When a Zn atom (bonded to 4 O; 3.56 Å from the defect) at an O vacancy holding one H (charge -1; as H on metal; the missing O was bonded to 2 Ga and 1 Zn; nearest metals Ga at 1.6 Å, Zn at 2.0 Å, In at 3.0 Å, Zn at 3.2 Å and Zn at 3.4 Å) in amorphous multicomponent oxide with In, Ga and Zn cations in a mole ratio of 1:1:2 is calculated with r2SCAN meta-GGA (remark: such values missed their lab check; a learned potential made the glass; it may ionize in a larger cell; metals trap two of the electrons, and in HSE06 such forms are almost never as stable as charge +1; includes a lasting rearrangement of the glass), the ⁶⁷Zn NQCC (C_Q) is -12.6 MHz and the quadrupole asymmetry parameter η is 0.78.
When the band of the O-H stretch of OH bonded to Si (2 modes per cell) at the reacting site before the step O-H* + Si(nPr)Cl3 → O-SiCl3* + C3H8 on α-cristobalite SiO2(101) with 4.9 single silanols per nm² (1.6 nm² cell) is calculated with r2SCAN+rVV10 (remark: such values missed their lab check in r2SCAN+rVV10), the intensity-weighted band centre (harmonic) is 3773 cm-1, the anharmonic wavenumber ν̃_anh (Morse approximation) is 3582 cm-1 and the harmonic frequency ω of the deuterated analog (D for H) is 2747 cm-1.
We ran rev-vdW-DF2 on the reaction SiBrI2* → SiBrI* + I* on Si-terminated TaSi2(10-12) (remark: not checked against measurements; the surface itself rearranges) and found that its Δ$_{r}$E for separately adsorbed species is -0.43 eV.
When an O atom (bonded to 2 In and 1 Ga; 3.00 Å from the defect) at an O vacancy (charge 0; the missing O was bonded to 3 In and 1 Zn; nearest metals In at 1.7 Å, Zn at 1.7 Å, In at 2.3 Å, In at 2.6 Å and Ga at 3.6 Å) in amorphous InGaZnO4 is calculated with r2SCAN meta-GGA (remark: not checked against measurements; a learned potential made the glass; with the core hole its sign may differ), the initial-state O 1s core-level shift (CLS) from the mean O binding energy in the defect-free film is -0.36 eV and the initial-state ΔBE(O 1s) vs. the same atom without the defect is 0.03 eV.
We ran r2SCAN-D4//ωB97X-D3(BJ) on the gas-phase dissociation V(OMe)4 → V(OMe)3 + OCH3 (remark: not checked against measurements) and found that its BDE at 0 K is 3.72 eV.
When gaseous CCl3I⁻ (doublet, anion of: trichloroiodomethane) is calculated with ωB97X-D3(BJ), the q$_{Hirshfeld}$(C) is -0.10 e, the Hirshfeld charge on each Cl atom is -0.11 e, the q$_{Hirshfeld}$(I) is -0.58 e, the Hirshfeld ρ$_{s}$(C) is 0.42, the Hirshfeld spin population per Cl atom is 0.06 and the Hirshfeld ρ$_{s}$(I) is 0.38.
When a free pair of neutral magnesium and lanthanum atoms (lowest state identified, spin-unrestricted SCF) is calculated with scalar-relativistic LDA (remark: unlike r2SCAN's), the number of spin-up minus spin-down electrons with the atoms 0.6 Å apart is 1, the number of spin-up minus spin-down electrons with the atoms 0.7 Å apart is 3, the number of spin-up minus spin-down electrons with the atoms 1.1 Å apart is 3, the number of spin-up minus spin-down electrons with the atoms 1.2 Å apart is 3, the number of spin-up minus spin-down electrons with the atoms 1.5 Å apart is 1 and the number of spin-up minus spin-down electrons with the atoms 1.6 Å apart is 1.
We ran RPBE//rev-vdW-DF2 on the reaction Ru(C6H6)(chd)* → Ru(cyclo[CCHCHCHCHCH])(chd)* + H* on Ru(0001) precovered with 2.5 CN per nm² (1.59 nm² cell, chd: 1,3-cyclohexadiene) (remark: any barrier to entering the layer is left out) and found that its transition-state energy relative to the gas-phase reactant is 0.72 eV.
When Ti-site-substituted SrTiO$_{3}$ in the perovskite structure (1 Hf per 4 f.u.) (monodomain P4 phase in a (001) film, misfit strain u$_{m}$ = -2%, pseudocubic axes a ≤ b, constant-strain conditions, T = 0 K) is calculated with DFT-LDA (remark: the same calculation in r2SCAN+rVV10 missed its lab check; for one orientation of the dopants; the cell is polar, so this may be a frozen ferroelectric's response; omits the quantum motion that keeps real SrTiO3 non-polar), the ⟨ε$_{s}$⟩ is 69.5, the static relative permittivity along the film normal is 42.2, the ε$_{s}$ along a is 83.1, the static ε$_{r}$ along b is 83.1 and the static dielectric constant along c is 42.2.
We ran r2SCAN on HSE06 geometries on Cr substituting for Si in 4H-SiC [P6$_{3}$mc, #186] (4H polytype, charge +1, spin 1/2, on the hexagonal site of Si, about C1 symmetry, nucleus: Si with 4 C at 1.88 to 1.91 Å, 3.1 Å from the atom with the most spin, mean of 3 alike) and found that its spin density integrated over the atom's Voronoi cell is 0.006 electrons.
We ran PBE0-D3(BJ) on r2SCAN+rVV10 geometries on one He atom in Al$_{3}$O$_{3}$N glass (at the bottleneck of one simulation cell, within a ring of 5 Al, 1 N and 4 O, centered 1.67 Å from the nearest atom of the unperturbed glass, shortest contact He···O 1.93 Å) (remark: not checked against measurements; a learned potential made the glass) and found that its permeation activation energy E$_{P}$ (maximum along the most favorable pathway through the glass, measured from the free gas) is 1.87 eV and its diffusion activation energy E$_{D}$ (maximum along the most favourable pathway through the glass, measured from the most stable site) is 1.54 eV.
When gaseous CrO2Me2⁺ (doublet, rearranged, cation of: dimethyldioxochromium) is calculated with ωB97X-D3(BJ), the Cr-O distance (min.) is 1.512 Å and the Cr-C distance (min.) is 1.939 Å.
We ran rev-vdW-DF2 on the reaction Mo((CH3)3CN)(N(CH3)2)2* → Mo(N(CH3)2)2* + (CH3)3CN* on Mo(321) (remark: this method missed its lab check) and found that its activation energy from the adsorbed reactant is 0.38 eV.
When the gas-phase dissociation TaMe3⁺ → TaMe2 + CH3⁺ is calculated with ωB97M-V//ωB97X-D3(BJ) (remark: not checked against measurements), the dissociation energy at 0 K is 6.63 eV.
We ran ωB97X-D3(BJ) on the reactant complex of the gas-phase oxidative addition Ru(dmbd)(CO)2 + CH3OH → RuH(CH3O)(dmbd)(CO)2 (singlet; dmbd: 2,3-dimethylbutadiene) and found that its entropy with respect to the infinitely separated reactants (298 K, 1 bar) is -165.1 J/(mol K) and its Hirshfeld charge of the first reactant fragment is -0.16 e.
We ran rev-vdW-DF2 on Cu(111) with adsorbed OCFO and found that its net Bader charge of the adsorbate is -0.70 e, its work-function difference between the surface with and without the adsorbate, one adsorbate per 0.9 nm² is 0.56 eV and its wavenumber of the stiffest harmonic adsorbate mode is 1578 cm-1.
We ran r2SCAN+rVV10//rev-vdW-DF2 on the reaction 4 Al(C2H5)3(g) + TiCl4(g) → Ti(s) + 4 Al(C2H5)2Cl(g) + 4 C2H4(g) + 2 H2(g) (remark: this method missed its lab check, putting depositions too far uphill) and found that its electronic reaction energy ΔE$_{r}$ is 4.04 eV, its Gibbs free energy of reaction at 200 °C and 1 bar partial pressure of each gas is 0.22 eV, its Gibbs free energy of reaction at 300 °C and 1 bar partial pressure of each gas is -0.46 eV and its Gibbs free energy of reaction at 400 °C and 1 bar partial pressure of each gas is -1.14 eV.
When the reaction cyclo[C(CH2CH3)(Si)CHCHCHCH]* → (EtCp)* + Si* on Ni/Si-terminated NiSi(010) (axes b < a < c) is calculated with rev-vdW-DF2, the carbon-silicon distance in the activated complex (bond being broken) is 2.71 Å, the magnitude of the TS imaginary frequency with the slab atoms held fixed is 195 cm-1, the net QTAIM charge on the adsorbate in the transition state is -0.90 e and the change in forward activation energy on including zero-point energy is -0.05 eV.
We ran B2GP-PLYP-D3(BJ)//ωB97X-D3(BJ) on the gas-phase ion-pair formation e⁻ + B(CH2tBu)Cl2 → BCl2⁻ + CH2tBu⁺ (rearranged) + e⁻ (remark: not checked against measurements) and found that its thermochemical threshold at 0 K is 9.56 eV.
When the first transition state in the aqueous cleavage of the Ti-O bond of Ti(OH)3-OSi(OH)3 (a cluster model of a silicate of Ti) by H2O2 (keeping its O-O bond) (3 further explicit waters, etchant at 1 mol/L, a path on which the metal first binds the new group; at this point: Ti-O forms) is calculated with B3LYP-D4/C-PCM, the Ti–O_LG distance (LG: leaving group) is 2.320 Å, the imaginary frequency magnitude is 94 cm-1, the length of the forming Ti–O bond is 3.105 Å and the angle between the incoming and leaving groups at the reaction center is 82 degrees.
When Ga-site Mn at the (111) ISF in GaP [F$\bar{4}$3m, #216] (charge state -1) is calculated with PBEsol on rescaled r2SCAN geometries (VASP) (remark: not checked against measurements; uncertain by about 0.005 eV from the potential step across the fault), the dopant segregation energy at the site closest to the fault plane, taken from the side of the polar fault with the lower dopant energy, negative values meaning segregation is favored is -0.012 eV.
We ran DD-PBE0 on the Cl dopant at the O site of amorphous In-Zn-O with cation ratio In:Zn = 5:1 (parent site O, CN = 3: Zn 1.90 Å, In 2.09 Å, In 2.22 Å, Fermi level: CBM, references: ½Cl$_{2}$, ½O$_{2}$) (remark: a learned potential made the glass; not checked against measurements; one site in one model) and found that its defect formation energy, q = +1 is 0.97 eV.
When wurtzite GaN with Sc on 41.7% of the cation sites, with the dopants filling adjacent basal planes in turn (stress-free, Ga28Sc20N48 cell) is calculated with DFT (PBEsol) (remark: not checked against measurements), the k$_{t}$^2 is 4.0 %.
When a pair made of N substituting for O and C substituting for O in baddeleyite (ZrO$_{2}$) (energetically preferred configuration in each charge state) is calculated with HSE06 hybrid DFT (remark: not checked against measurements), the algebraically smallest eigenvalue of P$_{ij}$, the elastic dipole tensor, in the +3 charge state with E$_{F}$ at the valence-band edge (positive if the crystal expands) is 2.0 eV, the P$_{2}$ (principal elastic dipole components ordered P$_{1}$ ≤ P$_{2}$ ≤ P$_{3}$, positive = expansive), q = +3, E$_{F}$ = E$_{VBM}$ is 9.6 eV and the largest principal elastic dipole component, q = +3, Fermi level referenced to and set at the VBM (positive sign for lattice dilation) is 12.6 eV.